DFT results

compound  space group  case  method  remark  result
Fe₄Ca₂B₄ON  #65  -  DFT (PBEsol)  -  density of states within about 0.4 eV of the Fermi level 0.439 states/eV per atom; spin polarisation near the Fermi level -41.83 %; shear modulus (Hill average) 76.59 GPa; Young's modulus (Hill average) 202.8 GPa; largest spin moment on one atom 1.325 μB; Poisson's ratio (Hill average) 0.324
CrNb2CN2  Immm  +3% biaxial strain in the (010) plane  r2SCAN+rVV10  -  density of states within about 0.4 eV of the Fermi level 0.423 states/eV per atom; largest spin moment on one atom 2.506 μB; energy relative to the unstrained cell 30.46 meV/atom; mean in-plane stress, positive in tension 14.04 GPa
TaHfN  #129  -  r2SCAN meta-GGA  -  density of states within about 0.4 eV of the Fermi level 0.435 states/eV per atom; highest zone-centre vibration of the computed cell 588.2 cm⁻¹
Sn₂Pd  #225  -  HSE06 hybrid DFT  doubtful  density of states within about 0.4 eV of the Fermi level 0.298 states/eV per atom
Zn₂Ni₃CoSc₆  #107  +1.6% biaxial strain in the (001) plane  optB86b-vdW  -  density of states within about 0.4 eV of the Fermi level 0.726 states/eV per atom
Ta3Au2  I4/mmm  -  DFT-LDA  -  density of states within about 0.4 eV of the Fermi level 0.608 states/eV per atom
Co₃FeMnSc  #160  -  DFT (PBEsol)  -  density of states within about 0.4 eV of the Fermi level 1.015 states/eV per atom; spin polarisation near the Fermi level -30.98 %; shear modulus (Hill average) 67.03 GPa; Young's modulus (Hill average) 175.4 GPa; highest zone-centre vibration of the computed cell 388.6 cm⁻¹; largest spin moment on one atom 3.494 μB
Y5Ta2O12  C2/m  -  HSE06 hybrid DFT  doubtful: a missing or small moment may come from starting with too little spin, or none  density of states within about 0.4 eV of the Fermi level 0.053 states/eV per atom
ScTi  P-3m1  4 + 4 superlattice  PBEsol+SOC  -  density of states within about 0.4 eV of the Fermi level 1.461 states/eV per atom; largest spin moment on one atom 0.236 μB; largest orbital moment on one atom, in size 0.002 μB
SnAu₄Mg  #216  -  HSE06 hybrid DFT  -  density of states within about 0.4 eV of the Fermi level 0.267 states/eV per atom
CoMo  #51  -  HSE06 hybrid DFT  -  density of states within about 0.4 eV of the Fermi level 0.659 states/eV per atom
CoGe₂  #64  +3% biaxial strain in the (100) plane  vdW-DF3-opt2  -  density of states within about 0.4 eV of the Fermi level 0.515 states/eV per atom
HgGa₃Ni₂Co₂  #69  -  DFT (PBEsol)  -  density of states within about 0.4 eV of the Fermi level 0.618 states/eV per atom; spin polarisation near the Fermi level -9.73 %; shear modulus (Hill average) 46.46 GPa; Young's modulus (Hill average) 127.9 GPa; highest zone-centre vibration of the computed cell 282.0 cm⁻¹; largest spin moment on one atom 0.672 μB
L21 InAg₂Y  -  -  DFT (PBEsol)  -  density of states within about 0.4 eV of the Fermi level 0.362 states/eV per atom
Ti2WMoS2Se6  Pmm2  -2% biaxial strain in the (010) plane  DFT-LDA  -  density of states within about 0.4 eV of the Fermi level 0.587 states/eV per atom
ordered SrScIn₀.₅Ga₀.₅  #74  -  DFT (PBEsol)  -  density of states within about 0.4 eV of the Fermi level 0.737 states/eV per atom; shear modulus (Hill average) 19.10 GPa; Young's modulus (Hill average) 48.97 GPa; highest zone-centre vibration of the computed cell 230.7 cm⁻¹; energy of mixing from SrScIn and SrScGa in the P4/nmm structure 5.953 meV/atom; Poisson's ratio (Hill average) 0.282